Task: estimate the ωB97X-D3(BJ) result for the transition state of the gas-phase reaction Al(CH3CH(CH3)O)(CH3)2 + Si(OOH)(OSiH3)3 → Al(OOSi(OSiH3)3)(CH3CH(CH3)O)(CH3) + CH4 (singlet path; second reactant: a molecular model of a hydroperoxide; surface modeled: silica) (remark: another of the model's groups binds in the highest saddle, which may lie too low).
Answer: Mayer bond index of the additional O–Si bond joining the two reactants 0.55 and sum of Hirshfeld charges on the atoms of the first reactant 0.17 e